Calculated properties

According to RPA@r2SCAN, PtHfO4 in Cmmm, #65 (initial space group Cmmm) has a relative energy E_rel (reference: I41md structure) of -18.09 meV/atom.